[vdW-DF3-opt2] NaCdPS4 in I-4: V/N = 26.2 Å³/atom
[DFT-PBEsol] RbCdIrBr4Cl2 in C2: static dielectric constant κ = 6.3